According to HISS, O_i point defect near the interface of a-HfO₂ on a-SiO₂ (1.3 Å into the amorphous HfO2 from interface 1, bonded to 3 Hf at charge +1, bonded to 1 Hf + 1 Si at charge -2, Fermi level at the VBM of amorphous HfO2, against O2 molecules) (remark: one site in one model; includes a wider rearrangement of the stack; not converged with the cell's size; its depth differs with its charge; not checked against measurements) has a formation energy (charge -1) of 4.11 eV and a formation energy (charge -2) of 5.54 eV.
At the HSE06 level, C on Si's site near the interface of SiO2 on Si0.75Ge0.25(001) strained to Si (1.1 Å into the amorphous SiO2 from interface 1, at a site bonded to 4 O, Fermi level at the VBM of Si0.75Ge0.25, against graphite and Si) (remark: one site in one model; not checked against measurements) shows a formation energy (charge 0) of 7.15 eV.